SiFN(CH$_3$)$_2$* → N(CH$_3$)$_2$* + SiF* on Si-terminated RhSi(011) (MnP type, lattice parameters b < a < c) was studied in harmonic transition-state theory on r2SCAN+rVV10//rev-vdW-DF2 (remark: the same calculation in rev-vdW-DF2 missed its lab check on barriers; a lower minimum than the products' lies just after the saddle), where its log10 of the backward rate constant in site⁻¹ s⁻¹ at 300 °C and unit coverages equals 12.1.
Within harmonic transition-state theory on RPBE//rev-vdW-DF2, the reaction Ru(dmbd)(CO)3* → Ru(CO)3* + dmbd* on Al-terminated RuAl(100) (dmbd: 2,3-dimethylbutadiene) (remark: DFT didn't follow the whole path) is found to have a log10 of the backward rate constant in site⁻¹ s⁻¹ at 300 °C and unit coverages of -16.2 and a log10 of the fraction of gas-phase collisions with the surface that lead to reaction at 300 °C of -11.3.
Within harmonic transition-state theory on r2SCAN+rVV10//rev-vdW-DF2, the elementary step MoO$_2$(NH$_2$)Cl* → MoO$_2$(NH)Cl* + H* on β-Mo$_2$N(001) (Mo/N termination) (remark: the same calculation in rev-vdW-DF2 missed its lab check on barriers; the program warned about an electronic state) is found to have a log10 of the backward rate constant in site⁻¹ s⁻¹ at 300 °C and unit coverages of 2.6.
decomposition of adsorbed Al(CH$_2$CHCH$_2$)(C$_2$H$_5$)$_2$ to adsorbed Al(CH$_2$CHCH$_2$)(C$_2$H$_5$) and adsorbed C$_2$H$_5$ on Al/Co-terminated CoAl(110) was studied in harmonic transition-state theory on optB88-vdW//rev-vdW-DF2 (remark: the same calculation in rev-vdW-DF2 missed its lab check on barriers; close to its periodic image, so may depend on the cell's size; the barrier may be far too high, as the path may not begin at the reactant's lowest pose; the path may not begin at the reactant's pose), where its log10 of the backward rate constant in site⁻¹ s⁻¹ at 300 °C and unit coverages equals 6.2 and its log10 of the fraction of gas-phase collisions with the surface that lead to reaction at 300 °C equals 0.0.